DFT results

adsorbate-free W(110), one impact of a neutral 25 eV Kr atom, incidence along the surface normal, lateral distance 0.87 Å to an W at the top and 0.84 Å to an W 2.1 Å below the top, slab temperature 0 K, at peak projectile force by r2SCAN (remark: not checked against measurements; one trajectory, not a mean) -> potential energy change ΔE_pot from the resting slab and far-off projectile 15.12 eV
MgO, Li_Mg–V_Mg center, charge -1, spin 1, about C2v symmetry, nucleus: O with 5 Mg at 2.02 to 2.07 Å, 3.06 Å from the atom with the most spin, mean of 2 alike by HSE06 -> isotropic hyperfine interaction with the oxygen-17 nucleus -4.13 MHz, axial component of the ¹⁷O hyperfine tensor, (A∥ − A_iso)/2 -4.79 MHz, electric quadrupole interaction constant eQV_zz/h of O-17 0.84 MHz, EFG asymmetry (Vxx − Vyy)/Vzz 0.73, net spin within the atom's Voronoi cell 0.062 electrons, l = 0 projected spin population in the atom's PAW sphere 0.002 electrons
4H-SiC (P63mc), Mg on Si's site next to Si on C's site, on the quasi-cubic site of C and the quasi-cubic site of Si, net spin 1 μB at charge +1 and 0 μB at charge 0, in a metastable form at charge +1 by DD-r²SCAN (remark: one charge is never the lowest (negative U); such values missed their lab check) -> vertical photoluminescence energy for electron capture at charge +1 2.67 eV, vertical photoionization energy for electron emission from charge state 0 3.15 eV, Eem^vert (h⁺ capture, initial q = 0) 0.36 eV, vertical photoionisation energy for hole release from charge state +1 0.83 eV
interstitial oxygen near the interface between amorphous HfO2 and monolayer MoS2, 0.1 Å into the monolayer MoS2 from interface 1, bonded to 1 S at charge 0, bonded to 1 H + 1 Hf at charge -2 by HSE06+D3(BJ) (remark: one site in one model; a metastable level; the defect moves or rebonds away from this site; this method missed its lab check) -> Et − EV (-1/-2, ML MoS2) 1.09 eV, (-1/-2) charge transition level relative to the monolayer MoS2 CBM, measured downward 1.03 eV, Et − Ev (-1/-2), a-HfO2 1.91 eV, (-1/-2) charge transition level below the CBM of amorphous HfO2 3.64 eV
GaN, F_N–Sc_Ga center, energetically preferred configuration in each charge state by HSE06 (remark: not checked against measurements) -> formation energy change ΔE_form of the defect in charge state 0 for a -1.5% hydrostatic change in cell volume 180 meV, formation energy change ΔE_form of the defect in charge state 0 for a +1.5% hydrostatic change in cell volume -183 meV, ΔE_form (-2% biaxial strain, (001) plane, q = 0) 140 meV, change in defect formation energy at -1% strain under uniaxial stress along [100] for charge state 0, most favorable orientation 6 meV, change in defect formation energy at +1% strain under uniaxial stress along [100] for charge state 0, most favorable orientation -58 meV
bare monoclinic HfO2(001), surface Hf atom (bonded to 4 O, and to N of the adsorbate; 0.6 Å below the adsorbate-free surface's top heavy atom) beside intact adsorbed SiMe3(NMe2), coverage 0.95 per nm² by r²SCAN+rVV10 (remark: the surface is metastable, as it has a lower form; a bond of the surface opens) -> shortest Hf-O bond distance 1.98 Å, maximum Hf–O bond length 2.09 Å, interatomic distance of the Hf-N bond (substrate to adsorbate) 2.36 Å
C diffusion along the Σ17 (410)[001] symmetric tilt grain boundary in fcc Ag by r2SCAN (remark: this method missed its lab check) -> activation energy for diffusion along [001] (including any defect formation energy) 0.35 eV, activation energy for diffusion along [1-40] (including any defect formation energy) 0.96 eV, change in diffusion activation energy from bulk to boundary (direction of lowest activation energy) -0.50 eV, activation energy in the easiest direction minus the bulk value, plus the segregation energy -1.13 eV
(0 1 0)-oriented Ga2O3 surface (C2/m), β-gallia-type structure, axes b < c < a, β = 104°, 13.7 Å slab, relaxed in the 1×1 cell, a cut that shares one atomic plane's atoms between the two sides, with Ga and O outermost on both sides, for the outermost O atom by r2SCAN (remark: a lower structure may be missing; may depend on the slab's thickness; the clean faces are a reconstruction, which may need heat to form) -> atomic displacement along the outward surface normal from the bulk-truncated position 0.15 Å, lateral displacement relative to the bulk-terminated position 0.64 Å, Bader charge -1.23 e, d_min(O-Ga) 1.797 Å
Co_2 cluster on the clean RuAl(110) surface, most stable configuration found, no reaction with the surface by r²SCAN+rVV10 (remark: this method missed its lab check; the program warned about an electronic state; the slab's magnetism may be an artefact; the reference is hcp Co, though this method puts fcc lower) -> E_form per atom (vs. bulk metal) 0.91 eV
Janus monolayer Ge2SSe of SnS type with Ge–S in the top sublayer and Ge–Se in the bottom sublayer, polar initial guess, then relaxed by r²SCAN+rVV10 (remark: not checked against measurements; another form is lower than the polar one) -> EV − E_vac(top) at 0.76 along Γ→X -5.226 eV, energy of the conduction band bottom at 0.80 of the Γ-to-Y line with the top-side vacuum level set to zero -3.396 eV
crystalline germanium (Fd-3m) with 6.8×10²⁰ cm⁻³ of cadmium impurities occupying 1.56% of the lattice sites, periodic dopants in the neutral charge state, undoped r2SCAN lattice vectors, spin-orbit effects omitted, bottom of the conduction band taken at L by TASK on r²SCAN geometries (remark: the same calculation in HSE06 missed its lab check; the band is ill-defined at some k-points; the Fermi level is uncertain) -> absorption-edge blueshift 0.681 eV
bare CoSi2(111), ending in a Si-Co-Si trilayer, Cl atom (in Cl2MoO; bonded to Mo, and to Si of the surface) of reacted MoOCl4 (split into Cl2MoO (on Co and Si), Cl (on Si) and Cl (on Co and Si)), coverage 0.91 per nm² by PBEsol ΔSCF on r²SCAN+rVV10 geometries (remark: not checked against measurements; other products may be lower) -> BE(Cl 2p3/2) + Φ(adsorbate-free surface) − BE(Cl 2p3/2, Cl bonded to Mo in MoOCl4 gas) -2.11 eV
Zn-O bond cleavage in Zn(OH)(H2O)2-OIn(OH)2(H2O) (a cluster model for In, Ga, Zn or Sn oxides such as IGZO or ITO) by HF2⁻ in aqueous solution, 3 additional explicit waters, etchant concentration 1 mol/L, via initial coordination of the entering group to the metal by PBE0-D3(BJ)/SMD//B3LYP-D4 (remark: this method missed its lab check; the metal has fewer neighbors than in many solids, so may react far more easily than its film; the metal may hold too few waters; ωB97M-V's barriers on metals are below measured ones; forms with a further bridge, which can be much lower, were left out) -> activation free energy at 25 °C (largest rise from the reactants or any earlier minimum, on or off the pathway) 35.5 kJ/mol, log10 of the Eyring rate constant per bond (s⁻¹) at 25 °C and 1 M etchant 6.6
protonolysis reaction Ti(NH2)Br3(g) + NH3(g) → Ti(NH2)2Br2(g) + HBr(g) by PBE0-D3(BJ)//ωB97X-D3(BJ) (remark: the same calculation in ωB97M-V missed its lab check on transition metals' reaction enthalpies) -> ΔH_rxn at 298 K 68.8 kJ/mol
reaction Ru(chd)(CO)* → Ru(chd)* + CO* on Ru(10-11), chd: 1,3-cyclohexadiene by optB88-vdW//rev-vdW-DF2 (remark: the same calculation in rev-vdW-DF2 missed its lab check; an adsorbate's ring lies on the surface, and has nearly left its metal; the barrier may be far too high, as the path may not begin at the reactant's lowest pose) -> activation energy from the adsorbed reactant 0.47 eV
indium gallium oxide (amorphous, 1 In per 1 Ga), O atom (bonded to 3 Ga; 3.95 Å from the defect) at an O vacancy (charge +2; the missing O was bonded to 2 In and 2 Ga; nearest metals Ga at 2.0 Å, Ga at 2.1 Å, In at 2.4 Å, In at 2.5 Å and Ga at 3.2 Å) by LAK on r²SCAN geometries (remark: such values missed their lab check; a learned potential made the glass) -> oxygen-17 quadrupolar coupling C_Q 5.35 MHz